formula	symmetry	theory	result
Ge2IrPdRu4	P-4m2	mBEEF	calculated band gap 0.00 eV
CH4	I-43m	r2SCAN+D3(BJ)	onset of strong absorption (10 per μm) 9.038 eV; reflectance at 589 nm 3.101 %; refractive index at 589 nm 1.427; extinction coefficient at 589 nm 0.000; refractive index at 193 nm 1.535; extinction coefficient at 193 nm 0.000
YScS	P4/nmm	r²SCAN	formation energy -1.26 eV/atom
BiInSn	Pnma	revTPSS	density of states within about 0.4 eV of the Fermi level 0.535 states/eV per atom